{"compound": "C10H8BrN", "space_group": "P21/c", "method": "r2SCAN+rVV10", "electron mass (along b) [m_e]": 1.6, "electron mass (at 14° from a) [m_e]": 2.4, "electron mass (at 14° from the normal to the ab plane) [m_e]": 5.6}